Simulation summary

formula  system  functional  remark  result
a-InGaZnO4 (cooling rate 3 K/ps)  O atom (bonded to 2 In and 1 Ga; 3.35 Å from the defect) at interstitial H (charge +1; as a hydroxyl; nearest metals Ga at 2.3 Å, Zn at 2.4 Å, Zn at 2.5 Å, Ga at 2.6 Å and Zn at 3.2 Å)  LAK on r²SCAN geometries  such values missed their lab check; a learned potential made the glass  C_Q(¹⁷O) 5.36 MHz
non-crystalline In–Ga–Zn oxide with [In]:[Ga]:[Zn] = 10:1:1  O atom (bonded to 4 In; to 3 In without the defect; 2.73 Å from the defect) at an O vacancy holding two H (charge 0; as two H on metals; the missing O was bonded to 3 In; nearest metals In at 1.7 Å, In at 2.3 Å, In at 2.3 Å, In at 3.1 Å and In at 3.6 Å)  HSE06 on r²SCAN geometries  such values missed their lab check; a learned potential made the glass  C_Q(¹⁷O) 1.97 MHz
amorphous In-Ga-Zn oxide (In:Ga:Zn = 4:2:3)  O atom (bonded to 2 Ga and 1 Zn; to 1 In, 2 Ga and 1 Zn without the defect; 2.19 Å from the defect) at an O vacancy (charge +2; the missing O was bonded to 1 In, 2 Ga and 1 Zn; nearest metals In at 2.2 Å, Ga at 2.2 Å, Ga at 2.4 Å, Zn at 3.1 Å and Ga at 3.2 Å)  r2SCAN  such values missed their lab check; a learned potential made the glass; the structure isn't a minimum in HSE06  C_Q(¹⁷O) 5.12 MHz; η (EFG) 0.76
non-crystalline In–Ga–Zn oxide with [In]:[Ga]:[Zn] = 1:3:6  O atom (neighbours Ga at 1.85 Å (which has 4 O), Zn at 2.00 Å (4 O), Zn at 2.03 Å (3 O), In at 2.32 Å (5 O); 2.37 Å from the defect) at an O vacancy holding one H (charge -1; as H on metal; the missing O was bonded to 2 Ga and 2 Zn; nearest metals Ga at 1.8 Å, Ga at 2.2 Å, Zn at 2.4 Å, Zn at 2.6 Å and Zn at 2.9 Å)  HSE06 on r²SCAN geometries  such values missed their lab check; a learned potential made the glass; metals trap two of the electrons, and in HSE06 such forms are almost never as stable as charge +1  C_Q(¹⁷O) -3.68 MHz; η (EFG) 0.43
amorphous In-Ga-Zn oxide (In:Ga:Zn = 2:2:1)  O atom (bonded to 2 In and 1 Ga; 3.49 Å from the defect) at interstitial H (charge -1; as H on metal; nearest metals In at 1.7 Å, In at 3.1 Å, In at 3.2 Å, Ga at 3.4 Å and Ga at 3.5 Å)  LAK on r²SCAN geometries  such values missed their lab check; a learned potential made the glass; usually not the lowest form at this charge; includes a lasting rearrangement of the glass  C_Q(¹⁷O) 5.09 MHz
non-crystalline In–Ga–Zn oxide with [In]:[Ga]:[Zn] = 2:1:2  O atom (bonded to 2 In and 1 Zn; 3.02 Å from the defect) at interstitial H (charge -1; as H on metal; nearest metals Zn at 1.6 Å, In at 2.1 Å, Zn at 2.5 Å, Ga at 2.5 Å and Zn at 3.2 Å)  r2SCAN  such values missed their lab check; a learned potential made the glass; usually not the lowest form at this charge; includes a lasting rearrangement of the glass  C_Q(¹⁷O) 4.07 MHz; η (EFG) 0.71
non-crystalline In–Ga–Zn oxide with [In]:[Ga]:[Zn] = 2:3:1  O atom (bonded to 1 In, 2 Ga and 1 Zn; 2.73 Å from the defect) at an O vacancy (charge 0; the missing O was bonded to 1 In and 2 Ga; nearest metals Ga at 1.5 Å, Ga at 1.5 Å, In at 2.3 Å, Ga at 2.7 Å and Ga at 3.5 Å)  LAK on r²SCAN geometries  such values missed their lab check; a learned potential made the glass; the sign means little, as η is near 1  C_Q(¹⁷O) -3.07 MHz
non-crystalline In–Ga–Zn oxide with [In]:[Ga]:[Zn] = 1:1:2  O atom (bonded to 1 Ga and 2 Zn at 1.82 to 2.03 Å), defect-free, quenched sample 3  LAK on r²SCAN geometries  such values missed their lab check; a learned potential made the glass  C_Q(¹⁷O) 4.76 MHz
amorphous In-Ga-Zn oxide (In:Ga:Zn = 1:3:2)  O atom (bonded to 1 In, 1 Ga and 1 Zn; 2.50 Å from the defect) at an O vacancy holding one H (charge -1; as H on metal; the missing O was bonded to 1 In, 1 Ga and 2 Zn; nearest metals Ga at 1.5 Å, Zn at 1.9 Å, Zn at 2.6 Å, In at 2.7 Å and Ga at 3.6 Å)  HSE06 on r²SCAN geometries  such values missed their lab check; a learned potential made the glass; it may ionize in a larger cell; metals trap two of the electrons, and in HSE06 such forms are almost never as stable as charge +1  C_Q(¹⁷O) 4.67 MHz
non-crystalline In–Ga–Zn oxide with [In]:[Ga]:[Zn] = 3:1:2  O atom (bonded to 2 In and 1 Ga; 2.76 Å from the defect) at interstitial H (charge -1; as H on metal; nearest metals Zn at 1.7 Å, Zn at 1.7 Å, In at 3.0 Å, In at 3.2 Å and Ga at 3.3 Å)  LAK on r²SCAN geometries  such values missed their lab check; a learned potential made the glass; the structure isn't a minimum in HSE06; usually not the lowest form at this charge; includes a lasting rearrangement of the glass  C_Q(¹⁷O) 6.17 MHz
amorphous indium zinc oxide with an atomic In:Zn ratio of 1:1  O atom (bonded to 4 Zn at 1.89 to 2.04 Å), defect-free, quenched sample 4  HSE06 on r²SCAN geometries  such values missed their lab check; a learned potential made the glass  C_Q(¹⁷O) -2.64 MHz
non-crystalline In–Ga–Zn oxide with [In]:[Ga]:[Zn] = 1:1:4  O atom (bonded to 1 In, 1 Ga and 1 Zn; 3.94 Å from the defect) at an O vacancy (charge 0; the missing O was bonded to 1 In, 1 Ga and 1 Zn; nearest metals Ga at 1.4 Å, Zn at 1.5 Å, In at 2.8 Å, Ga at 3.3 Å and Zn at 3.5 Å)  r2SCAN  such values missed their lab check; a learned potential made the glass  C_Q(¹⁷O) 5.13 MHz; η (EFG) 0.75